With r²SCAN+U and HSE06, we obtain for ScMoO4 (Pbcn) a frequency ω of the strongest infrared-active mode of 287 cm^-1, an integrated IR intensity (strongest peak) of 1240 km/mol, a total infrared intensity of 10023 km/mol and a highest infrared-active longitudinal optical mode frequency of 815 cm^-1.